DFT results

RPBE//rev-vdW-DF2 run on HI adsorbed on (111)-oriented iridium after prior adsorption of 1.9 C₅H₅ groups per nm², 1.61 nm² cell (remark: the same calculation in rev-vdW-DF2 missed its lab check on clean surfaces; the layer rearranges into a lower form than its reference; an adsorbed state may be short-lived; the clean surface was searched harder than the layer; the clean surface's cell may differ in width; it binds differently on the clean surface) finished: change in adsorption energy from the clean surface (positive if weaker) = 0.16 eV
RPBE//rev-vdW-DF2 run on CO-precovered Rh(211) (7.3 CO per nm²) with adsorbed RhCl(PF₃)₂, 1.78 nm² cell (remark: the same calculation in rev-vdW-DF2 missed its lab check on clean surfaces; it may split as it lands; a bond is so stretched that an adsorbate may be little more than its pieces; an adsorbed state may be short-lived) finished: change in adsorption energy from the clean surface (positive if weaker) = 1.98 eV
optB88-vdW//rev-vdW-DF2 run on adsorbed Al(C₂H₅)₃ on the mixed Al/Ni-terminated (110) surface of NiAl with an ethylcyclopentadienyl (EtCp) precoverage of 3.0 per nm², 1.64 nm² cell (remark: the same calculation in rev-vdW-DF2 missed its lab check on clean surfaces; it may split as it lands; the clean surface's cell may differ in width; it binds differently on the clean surface) finished: change in adsorption energy from the clean surface (positive if weaker) = -0.18 eV
r²SCAN+rVV10//rev-vdW-DF2 run on NH-precovered Mo(321) (10.8 NH per nm²) with adsorbed Mo(CO)₆, 1.67 nm² cell (remark: the same calculation in rev-vdW-DF2 missed its lab check on clean surfaces; an adsorbed state may be short-lived; it binds differently on the clean surface) finished: change in adsorption energy from the clean surface (positive if weaker) = 5.41 eV
r²SCAN+rVV10//rev-vdW-DF2 run on SiHCl₃ adsorbed on Si-terminated tetragonal MoSi₂(112) precovered with 1.8 C₆H₆ per nm², 1.65 nm² cell (remark: the same calculation in rev-vdW-DF2 missed its lab check on clean surfaces; the clean surface's cell may differ in width) finished: change in adsorption energy from the clean surface (positive if weaker) = -0.19 eV
optB88-vdW//rev-vdW-DF2 run on Si₂Cl₆ on NiSi(111) (Ni/Si termination) precovered by 1-dimethylamino-2-propoxide at 1.9 per nm², 1.54 nm² cell, dmap: 1-dimethylamino-2-propoxide (remark: the same calculation in rev-vdW-DF2 missed its lab check on clean surfaces; the layer has a lower arrangement that the search missed; the clean surface's cell may differ in width) finished: change in adsorption energy from the clean surface (positive if weaker) = -0.09 eV
optB88-vdW//rev-vdW-DF2 run on adsorbed NH₂NH on Ru(0001) bearing 1.3 preadsorbed 2,4-dimethylpentadienyl (dmpd) groups per nm², 1.59 nm² cell, dmpd: 2,4-dimethylpentadienyl (remark: the same calculation in rev-vdW-DF2 missed its lab check on clean surfaces; the clean surface's cell may differ in width) finished: change in adsorption energy from the clean surface (positive if weaker) = 0.30 eV
rev-vdW-DF2 run on Al(CH₃)₃ adsorbate on Al-terminated RuAl(100) bearing 14.9 F atoms nm⁻², 1.07 nm² cell (remark: this method missed its lab check on clean surfaces; the surface itself rearranges; it binds differently on the clean surface) finished: change in adsorption energy from the clean surface (positive if weaker) = 0.71 eV
optB88-vdW//rev-vdW-DF2 run on SiHCl3 adsorbed on Si-terminated CoSi2(111) precovered with 3.4 (EtCp) per nm², 1.49 nm² cell (remark: the same calculation in rev-vdW-DF2 missed its lab check on clean surfaces; the layer has a lower arrangement that the search missed; the clean surface's cell may differ in width) finished: change in adsorption energy from the clean surface (positive if weaker) = -0.08 eV
rev-vdW-DF2 run on SiHCl₂ adsorbed at Co/Si-terminated CoSi(100) with 0.6 nm⁻² of pre-adsorbed iPr-dad, 1.56 nm² cell, iPr-dad: 1,4-diisopropyl-1,4-diazabutadiene (remark: this method missed its lab check on clean surfaces; the clean surface's cell may differ in width) finished: change in adsorption energy from the clean surface (positive if weaker) = -0.14 eV
optB88-vdW//rev-vdW-DF2 run on TiCpCl3 adsorbed on Al-terminated Al3Ti(110) precovered with 8.6 Cl per nm², 1.4 nm² cell (remark: the same calculation in rev-vdW-DF2 missed its lab check on clean surfaces; the surface itself rearranges; an adsorbed state may be short-lived; may include a further rebuilding of the surface; the layer is metastable; it binds differently on the clean surface) finished: change in adsorption energy from the clean surface (positive if weaker) = 0.31 eV
optB88-vdW//rev-vdW-DF2 run on atomic O adsorbed on Si-terminated NbSi₂(101̄2) precovered with 13.7 Si per nm², 1.53 nm² cell (remark: the same calculation in rev-vdW-DF2 missed its lab check on clean surfaces; the surface itself rearranges; the layer has a lower arrangement that the search missed) finished: change in adsorption energy from the clean surface (positive if weaker) = 0.20 eV